Calculated properties

Q: What does binary-encounter-Bethe (BEB) theory on Hartree-Fock orbitals with an ωB97M-V threshold give for gaseous Zr(OMe)4(SMe2) (name: (dimethyl sulfide)tetramethoxozirconium) (remark: not checked against measurements)?
A: The electron-impact ionization rate coefficient (Maxwellian electrons, kT = 2 eV) is 5.9e-16 m³/s, the electron-impact ionization rate coefficient (Maxwellian electrons, kT = 3 eV) is 4.9e-15 m³/s, the electron-impact ionization rate coefficient (Maxwellian electrons, kT = 5 eV) is 3.4e-14 m³/s and the electron-impact ionization rate coefficient (Maxwellian electrons, kT = 10 eV) is 1.9e-13 m³/s.

Task: estimate the HISS result for oxygen vacancy near the a-La$_{2}$O$_{3}$/a-SiO$_{2}$ interface (4.0 Å into the amorphous La2O3 from interface 2, at a site bonded to 4 La, Fermi level at the VBM of amorphous La2O3, against O2 molecules) (remark: one site in one model; the defect moves or rebonds away from this site; not converged with the cell's size; a lower structure may be missing; not checked against measurements).
Answer: formation energy (charge +2) -2.87 eV

Task: estimate the LAK on r2SCAN geometries result for a Zn atom (bonded to 3 O and 1 H; to 4 O without the defect; 1.67 Å from the defect) at an O vacancy holding two H (charge 0; as two H on metals; the missing O was bonded to 4 Zn; nearest metals Zn at 1.9 Å, Zn at 1.9 Å, Zn at 2.3 Å, Zn at 2.4 Å and Zn at 3.1 Å) in amorphous ternary oxide containing indium and zinc in a mole ratio of 1 to 5 (remark: such values missed their lab check; a learned potential made the glass).
Answer: quadrupole coupling C_Q of ⁶⁷Zn 24.3 MHz

Q: What does ωB97M-V//ωB97X-D3(BJ) give for the gas-phase dissociative electron attachment e⁻ + BMe2(CH2Ph) → BMe2 + CH2Ph⁻ (remark: not checked against measurements)?
A: The thermochemical threshold energy at 0 K is 3.11 eV.

Task: estimate the hybrid DFT (HSE06) result for V_O close to the interface in SiO$_{2}$/Si(001) model 3 (0.4 Å into the amorphous SiO2 from interface 1) (remark: one site in one model; one charge is only metastable; this method missed its lab check).
Answer: transition level above valence band of Si (+2/0) -1.14 eV and transition level above valence band of Si (+1/0) -2.55 eV

Task: estimate the harmonic transition-state theory on optB88-vdW//rev-vdW-DF2 result for the reaction Co(CO)$_{3}$(NO)* → Co(CO)$_{3}$* + NO* on the Co/Si termination of CoSi(100) precovered by CH$_{3}$ at 5.1 per nm² (1.17 nm² cell) (remark: the same calculation in rev-vdW-DF2 missed its lab check on clean surfaces' barriers; the barrier may be too high, as the path starts above the reactants' lowest state; the saddle has no imaginary mode on a rigid slab; the surface itself rearranges; the layer rearranges into a higher form than its reference, and a lower one may exist; any barrier to entering the layer is left out; may be too fast, as any rise to the separated fragments isn't counted; further bonds break past the saddle).
Answer: log10 of the reaction probability per collision from the gas (300 °C, if the layer doesn't block it) 0.0

Task: estimate the HSE06 on r2SCAN geometries result for an O atom (bonded to 1 In, 2 Ga and 1 Zn at 1.84 to 2.23 Å) in amorphous In-Ga-Zn oxide (In:Ga:Zn = 1:4:1) (defect-free, quenched sample 4) (remark: such values missed their lab check; a learned potential made the glass).
Answer: quadrupole coupling C_Q of ¹⁷O 2.52 MHz

Q: What does optB86b-vdW on r2SCAN geometries give for Re$_{i}$ migration in IrO$_{2}$ (No. 136) (remark: not checked against measurements)?
A: The migration barrier (along [001]) is 0.75 eV, the migration barrier (in all three dimensions) is 1.42 eV, the solution energy at the highest saddle (against bulk Re) is 4.96 eV, the energy of the true interstitial above the lowest form, where it takes a host atom's site is 0.35 eV and the migration barrier as a true interstitial, never resting on a host atom's site is 0.40 eV.

Q: What does DFT (r2SCAN) give for interstitial H complexed with O at the P position in GaP (charge 0, C3v symmetry, atom: the defect's O, with 1 H and 3 Ga as neighbours) (remark: the cell may be too small)?
A: The on-site force constant (stiffest axis, with all other atoms held) is 10.7 eV/Å², the on-site force constant (middle axis, with all other atoms held) is 10.6 eV/Å² and the on-site force constant (softest axis, with all other atoms held) is 5.05 eV/Å².

Task: estimate the DD-r2SCAN result for interstitial H in wurtzite BeO (No. 186) (net spin 1 μB at charge 0 and 0 μB at charge -1) (remark: one charge is never the lowest (negative U); such values missed their lab check).
Answer: vertical emission energy if radiative (electron capture at charge 0) 3.01 eV, vertical photoionization energy (electron release from charge -1) 8.40 eV, vertical emission energy if radiative (hole capture at charge -1) 3.32 eV and vertical photoionization energy (hole release from charge 0) 8.70 eV

Task: estimate the r2SCAN-D4/SMD//B3LYP-D4 result for the aqueous cleavage of the Ge-Ge bond of Ge(GeH3)2(OH)-GeH3 (a cluster model of germanium) by water (helped by NH3) (3 further explicit waters, etchant at 1 mol/L, associative path) (remark: this method missed its lab check; ωB97M-V's barriers for Ge and SiGe are far above those from measured etch rates).
Answer: Gibbs energy barrier at 25 °C (largest rise from the reactants or any minimum reached first) 94.4 kJ/mol and log10 of the Eyring rate per bond in s⁻¹ (25 °C, 1 mol/L of etchant) -3.7

Q: What does transition-state theory with Eckart tunneling on ωB97M-V//ωB97X-D3(BJ) give for the reaction of InCl$_{3}$ with PH$_{3}$ to form In(PH$_{2}$)Cl$_{2}$ and HCl in the gas phase (remark: this method missed its lab check on rates)?
A: The log10 of the rate constant in cm³ molecule⁻¹ s⁻¹ (100 °C, high-pressure limit) is -22.0, the log10 of the rate constant in cm³ molecule⁻¹ s⁻¹ (200 °C, high-pressure limit) is -20.1, the log10 of the rate constant in cm³ molecule⁻¹ s⁻¹ (300 °C, high-pressure limit) is -18.9 and the log10 of the rate constant in cm³ molecule⁻¹ s⁻¹ (400 °C, high-pressure limit) is -17.9.

Q: What does rev-vdW-DF2 give for an ordered monolayer of the silanetriol C10H7F17O3Si (O-H* + R-Si(OH)3 → O-Si(OH)2R* + H2O, R = 1H,1H,2H,2H-perfluorodecyl) on hydroxylated wurtzite ZnO(0001), with 5.6 bridging OH per nm² (3.7 molecules per nm², 2 per cell) (remark: this kind of calculation missed its lab check; the polar slab has an unscreened field; such tilts were far too large; the silanes aren't cross-linked; protons moved, so the layer isn't quite the equation's product; includes a rearrangement of the surface)?
A: The mean tilt of the tails from the surface normal is 19 degrees.

Q: What does r2SCAN+rVV10 give for the band of the C-C stretch of CH bonded to two C and Ru (mixed with the bend of CH bonded to two C and Ru; 3 modes per cell) at the reacting site after the step O-H* + Ru(EtCp)(dmpd) → O-Ru(EtCp)* + Hdmpd (dmpd = 2,4-dimethylpentadienyl) on OH-covered monoclinic HfO$_{2}$(-111) (2.3 terminal OH nm⁻², 2.3 bridging OH nm⁻²) (1.3 nm² cell) (remark: such values missed their lab check in r2SCAN+rVV10; the product may have lower forms)?
A: The harmonic wavenumber (intensity-weighted mean) is 1395 cm-1 and the harmonic wavenumber with D in place of H is 1328 cm-1.

Task: estimate the HSE06-D3(BJ)//r2SCAN+rVV10 with a CCSD(T) cluster correction result for the etch step (*O)SiF3 + H(g) → *O• + SiHF3(g) (H• breaking the last Si-O back bond, from the Si side; once the site has reacted with 1 HF) on α-quartz SiO$_{2}$(0001) at a coverage of 9.7 F nm⁻² (1.44 nm² cell) (remark: this method missed its lab check on barriers; a lower path may exist; its electronic state is in doubt; semilocal DFT tends to lower or remove radicals' barriers).
Answer: activation barrier (from the adsorbed state) 2.81 eV, transition-state energy (relative to the separated reactants) 2.81 eV and reverse barrier (from the adsorbed products) 1.00 eV

Q: What does DFT (r2SCAN) give for planar-constrained hexagonal h-ZnO doped with Y on 12.5% of cation sites and charge-balanced by 6.25% cation vacancies (stress-free, one quasi-random Zn39Y6O48 cell) (remark: not checked against measurements)?
A: The energy relative to the wurtzite phase is 121.8 meV per formula unit.